{"compound": "Sn3Br2I4", "space_group": "P-3m1, No. 164", "system": "at 2 GPa", "method": "rev-vdW-DF2", "mean atomic volume [Å³/atom]": 35.2}
{"compound": "Al4Pt2NiRh", "space_group": "Imm2, No. 44", "system": "-0.8% uniaxial strain along [010]", "method": "MACE-MPA-0 (machine-learned potential)", "remark": "doubtful: it relaxed to a cell whose proportions differ from the given one's by over 8%", "mean atomic volume [Å³/atom]": 13.8}